diffusion of the pair of substitutional As and a vacancy on Si sites along the Σ13 (510)[001] symmetric tilt grain boundary in diamond-cubic Si, defect charge state 0 by HSE06 (remark: not checked against measurements) => E(segregated defect) − E(same defect in bulk Si) -1.43 eV